Computed values

non-crystalline InGaZnO₄ formed by cooling at 3 kelvin per picosecond, In atom (bonded to 5 O; 3.06 Å from the defect) at interstitial H (charge +1; as a hydroxyl; nearest metals Ga at 2.3 Å, Ga at 2.6 Å, In at 2.8 Å, In at 3.1 Å and In at 3.1 Å)
functional: r2SCAN
remark: such values missed their lab check, which had only other elements; a learned potential made the glass; the sign means little, as η is near 1
¹¹⁵In quadrupole coupling C_Q (eQV_zz/h): 196 MHz
quadrupole asymmetry parameter η: 0.94

amorphous multicomponent oxide with In, Ga and Zn cations in a mole ratio of 1:1:4, In atom (bonded to 5 O; 2.86 Å from the defect) at interstitial H (charge -1; as a hydroxyl; nearest metals Zn at 2.2 Å, Zn at 2.4 Å, Zn at 2.4 Å, Ga at 2.6 Å and In at 2.9 Å)
functional: HSE06 on r2SCAN geometries
remark: such values missed their lab check, which had only other elements; a learned potential made the glass; it may ionize in a larger cell; metals trap two of the electrons, and in HSE06 such forms are almost never as stable as charge +1
¹¹⁵In quadrupole coupling C_Q (eQV_zz/h): 334 MHz

amorphous multicomponent oxide with In, Ga and Zn cations in a mole ratio of 1:1:2, In atom (neighbours O at 2.05, 2.07, 2.17, 2.20 and 2.22 Å; nearest metal Zn at 2.92 Å; 2.39 Å from the defect) at an O vacancy (charge +2; the missing O was bonded to 1 In and 3 Zn; nearest metals Zn at 2.0 Å, Zn at 2.0 Å, Zn at 2.3 Å, In at 2.4 Å and In at 3.3 Å)
functional: r2SCAN
remark: such values missed their lab check, which had only other elements; a learned potential made the glass; includes a lasting rearrangement of the glass
¹¹⁵In quadrupole coupling C_Q (eQV_zz/h): 344 MHz
quadrupole asymmetry parameter η: 0.76

amorphous multicomponent oxide with In, Ga and Zn cations in a mole ratio of 2:2:1, In atom (bonded to 6 O at 2.07 to 2.53 Å), defect-free, melt-quenched sample 5
functional: LAK on r2SCAN geometries
remark: such values missed their lab check, which had only other elements; a learned potential made the glass
¹¹⁵In quadrupole coupling C_Q (eQV_zz/h): -111 MHz

amorphous In-Ga-Zn oxide (In:Ga:Zn = 3:1:1), In atom (bonded to 6 O; 3.36 Å from the defect) at interstitial H (charge -1; as H on metal; nearest metals In at 1.8 Å, In at 2.2 Å, Ga at 2.6 Å, In at 2.8 Å and In at 3.4 Å)
functional: LAK on r2SCAN geometries
remark: such values missed their lab check, which had only other elements; a learned potential made the glass; usually not the lowest form at this charge; includes a lasting rearrangement of the glass
¹¹⁵In quadrupole coupling C_Q (eQV_zz/h): 174 MHz

non-crystalline In-Zn oxide of metal composition In:Zn = 5:1, In atom (bonded to 6 O; 3.04 Å from the defect) at interstitial H (charge -1; as H on metal; nearest metals In at 1.8 Å, In at 2.6 Å, In at 2.7 Å, In at 3.0 Å and In at 3.1 Å)
functional: HSE06 on r2SCAN geometries
remark: such values missed their lab check, which had only other elements; a learned potential made the glass; usually not the lowest form at this charge
¹¹⁵In quadrupole coupling C_Q (eQV_zz/h): -194 MHz

amorphous multicomponent oxide with In, Ga and Zn cations in a mole ratio of 2:1:1, In atom (neighbours O at 2.06, 2.09, 2.12 and 2.30 Å; H at 1.85 Å; nearest metal Ga at 3.11 Å; 1.85 Å from the defect) at an O vacancy holding two H (charge 0; as two H on metals; the missing O was bonded to 4 In; nearest metals In at 1.9 Å, In at 2.4 Å, In at 2.6 Å, In at 3.5 Å and In at 3.6 Å)
functional: HSE06 on r2SCAN geometries
remark: such values missed their lab check, which had only other elements; a learned potential made the glass; includes a lasting rearrangement of the glass
¹¹⁵In quadrupole coupling C_Q (eQV_zz/h): -121 MHz
quadrupole asymmetry parameter η: 0.89

amorphous multicomponent oxide with In, Ga and Zn cations in a mole ratio of 4:2:3, In atom (bonded to 5 O; 3.64 Å from the defect) at interstitial H (charge -1; as H on metal; nearest metals In at 1.8 Å, Zn at 2.3 Å, In at 2.8 Å, Zn at 3.0 Å and Zn at 3.1 Å)
functional: LAK on r2SCAN geometries
remark: such values missed their lab check, which had only other elements; a learned potential made the glass; usually not the lowest form at this charge
¹¹⁵In quadrupole coupling C_Q (eQV_zz/h): 305 MHz